Benchmark for KTiNbO5 (Pnma)

Band gap: calculated: HSE06+D3 4.59 eV; r2SCAN 3.32 eV; HSE06 4.47 eV; r2SCAN+rVV10 3.32 eV | lab: 3.6 eV (powder)